HSE06 hybrid DFT predicts that BaSr3Zn3F14 (P31m, trigonal) (remark: doubtful: it includes the strain energy of another functional's geometry) has a mixing energy relative to Sr4Zn3F14 and Ba4Zn3F14 in the P-62m structure of 13.64 meV/atom.